Calculated properties

## HoSCl (Pmmn)
r2SCAN+rVV10 shifted to the HSE06 gap results
refractive index for 589 nm light polarised parallel to the a-axis: 2.16
index of refraction along b at a wavelength of 589 nm: 2.28
refractive index for 589 nm light polarised parallel to the c-axis: 2.06

## La2Zr2O5Se2 (I4/mmm)
DFT (r2SCAN) results
in-plane (ab) hole effective mass: 0.47 m_0

## GaCrNbO6 (P42nm)
r2SCAN+U results
spin splitting between the valence band edges: 0.25 eV
E_CBM(opposite spin) − E_CBM: 1.66 eV

## GdDyH2Br4 (P-6m2)
r2SCAN+rVV10 results
ΔHf: -1.75 eV atom⁻¹